DFT results

crystal	system	method	remark	computed change in the band gap on doping (between the host-like band edges) [eV]
Fd-3m diamond containing 2.8×10²¹ cm⁻³ of substitutional Sn (1.56% of all C sites)	periodic charge-neutral doping, pristine r2SCAN lattice constants, SOC not included	DFT-r2SCAN	the same calculation in HSE06 missed its lab check; other states lie between the host-like edges	-0.568
InSb (F-43m) with Al on 3.12% of the In sites (4.5×10²⁰ cm⁻³)	periodic array of neutral dopants, at the undoped r2SCAN+rVV10 lattice, no spin-orbit coupling	LAK on r2SCAN geometries	the same calculation in HSE06 missed its lab check	0.020
heavily doped GaAs (F-43m) with 3.12% substitution of Ga by Ca ([Ca] = 6.9×10²⁰ cm⁻³)	periodic charge-neutral doping, pristine r2SCAN lattice constants, SOC not included	LAK on r2SCAN geometries	the same calculation in HSE06 missed its lab check	-0.036
Fd-3m diamond containing 5.5×10²¹ cm⁻³ of substitutional Ge (3.12% of all C sites)	periodic charge-neutral doping, pristine r2SCAN lattice constants, SOC not included	HSE06 on r2SCAN geometries	this method missed its lab check	-0.363